Simulation summary

We ran PBEsol on r2SCAN+rVV10 geometries on a free-standing ZrO2 slab (parent phase: polar orthorhombic Pca21, orientation: (110), cation layers: 8) (polar axis c, 2×1 cell, bare) (remark: not checked against measurements) and found that its surface energy (mean of both faces) is 1.53 J/m², its energy relative to the bulk monoclinic (P21/c) phase is 494.9 meV per cation, its energy of the crystal that it was cut from relative to the bulk monoclinic (P21/c) phase is 52.3 meV per cation and its magnitude of the difference between its faces' vacuum levels is 0.01 eV.

When a free-standing HfO2 slab (parent phase: polar orthorhombic Pca21, orientation: (101), cation layers: 6) (polar axis c, with 1 × (F⁻ added on the positive face and O replaced by F on the negative face) per 36 Å² cell) is calculated with one-shot HSE06 on r2SCAN+rVV10 orbitals and geometries (remark: not checked against measurements), the surface energy (mean of both faces, relative to the crystal and free HF and H2O at 0 K) is 1.00 J/m², the energy relative to the bulk monoclinic (P21/c) phase and free HF and H2O at 0 K is 449.6 meV per cation, the energy of the crystal that it was cut from relative to the bulk monoclinic (P21/c) phase is 71.9 meV per cation, the energy change from the bare film (per pair of charges put on the faces, taking up HF and giving off H2O, negative if favorable) is -4.249 eV and the change in ionisation energy from the bare film (from the bulk band edge, mean of both faces) is 0.80 eV.

We ran r2SCAN on r2SCAN+rVV10 geometries on a free-standing Hf0.5Zr0.5O2 slab (parent phase: polar orthorhombic Pca21, orientation: (001), cation layers: 2) (polar axis c, Hf and Zr in alternate planes, with 1 × (F⁻ added on the positive face and O replaced by F on the negative face) per 26 Å² cell) (remark: not checked against measurements; it may have no barrier to the lower form; only metastable) and found that its surface energy (mean of both faces, relative to the crystal and free HF and H2O at 0 K) is 0.93 J/m², its energy relative to the bulk monoclinic (P21/c) phase and free HF and H2O at 0 K is 823.4 meV per cation and its vacuum level at the polarization's positive face minus that at its negative face is 0.03 eV.

When a substrate-free ultrathin film of anatase-type TiO2 (parent space group I41/amd, (112) orientation, 8 cation layers) (bare) is calculated with HSE06 on r2SCAN+rVV10 geometries (remark: not checked against measurements), the surface energy (mean of both faces) is 0.87 J/m² and the magnitude of the difference between its faces' vacuum levels is 0.03 eV.